Calculated properties

With PET-OMat-S (machine-learned potential), we obtain for Ga substituting for Si in TaMn2Si (Fm-3m) (1 in 8) a ΔE<sub>sub</sub> of 0.89 eV. Calculations on the Hf<sub>6</sub>MoAl (100) surface (No. 139) (d<sub>slab</sub> = 11.3 Å) with GGA-PBEsol yield a surface energy of 1.90 J/m².